Simulation summary

- BaCaZnBi2 in Cmc21: HSE06 lattice constant a 4.779 Å, lattice constant b 18.63 Å, lattice constant c 7.523 Å, density 6.554 g/cm³, mean distance to the nearest neighbour 3.068 Å, shortest distance between two atoms 2.834 Å
- rhombohedral MgCd$_{5}$S$_{2}$Se$_{4}$ in R3, P substitutional on Se (next to 3 Cd and 1 Mg), 1 out of 8: HSE06 lattice constant a 7.379 Å, lattice constant c 20.68 Å, mean distance from the doped site to its 4 nearest neighbours 2.564 Å, change in volume per atom -0.762 %
- cubic Ba$_{2}$ZrTiO$_{6}$ in Fm-3m, In substitutional on Ti, 1 out of 4: r2SCAN lattice constant a 8.261 Å, mean distance from the doped site to its 6 nearest neighbours 2.117 Å, change in volume per atom 2.604 %
- orthorhombic Cd$_{6}$SSe$_{2}$Te$_{3}$ in C222, Sb substitutional on Se, 1 out of 4: r2SCAN lattice constant a 6.289 Å, lattice constant b 19.37 Å, lattice constant c 6.245 Å, mean distance from the doped site to its 4 nearest neighbours 2.791 Å, change in volume per atom 1.303 %
- Li3NbO4 in I-43m, Fe substituting for Nb, 1 in 4: HSE06 lattice constant a 8.309 Å, mean distance from the doped site to its 3 nearest neighbours 1.750 Å, change in volume per atom -2.820 %
- Eu$_{2}$Hf$_{2}$O$_{7}$ pyrochlore, F substitutional on O (next to 4 Eu), 1 out of 28: PBEsol lattice constant a 10.54 Å, mean distance from the doped site to its 4 nearest neighbours 2.361 Å, change in volume per atom 0.635 %
- hexagonal La$_{10}$In$_{3}$Sb$_{3}$ in P-62m: r2SCAN lattice constant a 9.547 Å, lattice constant c 6.916 Å
- cubic K$_{3}$ReH$_{6}$ in Fm-3m, Rb substitutional on K (6-fold site), 1 out of 12: r2SCAN lattice constant a 8.581 Å, mean distance from the doped site to its 6 nearest neighbours 2.537 Å, change in volume per atom 1.762 %
- tetragonal GeTe$_{2}$ in I-42d, B substitutional on Ge, 1 out of 16: PBEsol (remark: doubtful: the k-mesh, or the interpolation on it, may be too coarse) lattice constant a 5.695 Å, lattice constant c 11.28 Å, change in volume per atom -3.663 %
- tetragonal TlCuF$_{3}$ in I4/mcm: r2SCAN lattice constant a 6.023 Å, lattice constant c 7.847 Å; vs lab value: a = 6.083, c = 7.866 Å (tetragonal distorted perovskite)
- Ga5Al2P4As3 in R3m, Si substituting for Al (next to 1 As and 3 P), 1 in 6: r2SCAN lattice constant a 3.929 Å, lattice constant c 66.81 Å, mean distance from the doped site to its 4 nearest neighbours 2.342 Å, change in volume per atom -0.446 %
- monoclinic CsRb$_{3}$Cu$_{2}$P$_{2}$ in Pm: r2SCAN lattice constant a 6.240 Å, lattice constant b 6.074 Å, lattice constant c 6.770 Å
- tetragonal Ta$_{5}$VPt$_{2}$ in P-4m2, Ni substitutional on Pt, 1 out of 8: r2SCAN lattice constant a 5.124 Å, lattice constant c 5.060 Å, mean distance from the doped site to its 12 nearest neighbours 2.812 Å, change in volume per atom -0.760 %
- cubic Ba$_{3}$SiO$_{5}$ in P-43m: r2SCAN lattice constant a 5.489 Å
- orthorhombic Zr$_{2}$WMoS$_{8}$ in Pmm2, P substitutional on S (next to 2 Mo and 1 Zr), 1 out of 16: r2SCAN+D3(BJ) lattice constant a 3.391 Å, lattice constant b 12.14 Å, lattice constant c 5.949 Å, mean distance from the doped site to its 3 nearest neighbours 2.335 Å, change in volume per atom 1.916 %
- tetragonal TiIr$_{2}$Ga in P4/mmm, Sc substitutional on Ti, 1 out of 8: r2SCAN lattice constant a 4.101 Å, lattice constant c 3.438 Å, mean distance from the doped site to its 12 nearest neighbours 2.792 Å, change in volume per atom 0.607 %